r2SCAN+SOC predicts that negative charge carriers (e⁻) in mercury zinc sulfide Hg2ZnS3 [Cmc2_1] (remark: The undoped crystal's own electrons and holes change the coefficient by 10 μV/K or more up to 10¹⁸ per cm³ at 900 K, and the second set's often at heavier doping and lower temperature too. Those values hang on the gap, and on giving electrons and holes the same relaxation time. r2SCAN usually makes a gap too narrow. HSE06 gives these bands a gap of 1.25 eV) has a Seebeck coefficient S at T = 900 K and doping concentration 1e+18 cm⁻³ of -300 μV/K and a Seebeck coefficient S at T = 900 K and doping concentration 1e+19 cm⁻³ of -166 μV/K. r2SCAN+SOC predicts that holes in Ta3Sb [Pm-3n] (remark: The undoped crystal's own electrons and holes change the coefficient by 10 μV/K or more up to 10²¹ per cm³ at 300 K, up to 10²¹ at 600 K and up to 10²¹ at 900 K, and the second set's often at heavier doping and lower temperature too. Those values hang on the overlap, and on giving electrons and holes the same relaxation time. HSE06 gives these bands no gap) has a Seebeck coefficient S at T = 900 K and doping concentration 1e+18 cm⁻³ of 14 μV/K, a Seebeck coefficient S at T = 900 K and doping concentration 1e+19 cm⁻³ of 15 μV/K, a Seebeck coefficient S at T = 900 K and doping concentration 1e+20 cm⁻³ of 18 μV/K and a Seebeck coefficient S at T = 900 K and doping concentration 1e+21 cm⁻³ of 45 μV/K. r2SCAN+SOC gives negative charge carriers (e⁻) in Zr4O5N2 [I4cm] a Seebeck coefficient S at T = 900 K and doping concentration 1e+18 cm⁻³ of -616 μV/K, a Seebeck coefficient S at T = 900 K and doping concentration 1e+19 cm⁻³ of -418 μV/K, a Seebeck coefficient S at T = 900 K and doping concentration 1e+20 cm⁻³ of -226 μV/K and a Seebeck coefficient S at T = 900 K and doping concentration 1e+21 cm⁻³ of -71 μV/K. HSE06+SOC gives electrons in KVO2(SeO4)·3H2O [P21] a Seebeck coefficient S at T = 900 K and doping concentration 1e+18 cm⁻³ of -797 μV/K, a Seebeck coefficient S at T = 900 K and doping concentration 1e+19 cm⁻³ of -598 μV/K, a Seebeck coefficient S at T = 900 K and doping concentration 1e+20 cm⁻³ of -399 μV/K and a Seebeck coefficient S at T = 900 K and doping concentration 1e+21 cm⁻³ of -196 μV/K. r2SCAN+SOC predicts that electrons in CdAlCl4 [P-1] has a Seebeck coefficient S at T = 900 K and doping concentration 1e+18 cm⁻³ of -620 μV/K, a Seebeck coefficient S at T = 900 K and doping concentration 1e+19 cm⁻³ of -423 μV/K, a Seebeck coefficient S at T = 900 K and doping concentration 1e+20 cm⁻³ of -230 μV/K and a Seebeck coefficient S at T = 900 K and doping concentration 1e+21 cm⁻³ of -63 μV/K. HSE06+SOC gives negative charge carriers (e⁻) in niobium oxide Nb2O3 [C2/c] a Seebeck coefficient S at T = 900 K and doping concentration 1e+18 cm⁻³ of -6 μV/K, a Seebeck coefficient S at T = 900 K and doping concentration 1e+19 cm⁻³ of -6 μV/K, a Seebeck coefficient S at T = 900 K and doping concentration 1e+20 cm⁻³ of -6 μV/K and a Seebeck coefficient S at T = 900 K and doping concentration 1e+21 cm⁻³ of -14 μV/K. r2SCAN+SOC gives electrons in LiLa2NbO6 [P21/c] a Seebeck coefficient S at T = 900 K and doping concentration 1e+18 cm⁻³ of -789 μV/K, a Seebeck coefficient S at T = 900 K and doping concentration 1e+19 cm⁻³ of -591 μV/K, a Seebeck coefficient S at T = 900 K and doping concentration 1e+20 cm⁻³ of -393 μV/K and a Seebeck coefficient S at T = 900 K and doping concentration 1e+21 cm⁻³ of -200 μV/K. HSE06+SOC gives negative charge carriers (e⁻) in barium molybdenum oxide Ba3MoO6 [P2_1/c] a Seebeck coefficient S at T = 900 K and doping concentration 1e+18 cm⁻³ of -713 μV/K, a Seebeck coefficient S at T = 900 K and doping concentration 1e+19 cm⁻³ of -515 μV/K, a Seebeck coefficient S at T = 900 K and doping concentration 1e+20 cm⁻³ of -319 μV/K and a Seebeck coefficient S at T = 900 K and doping concentration 1e+21 cm⁻³ of -137 μV/K.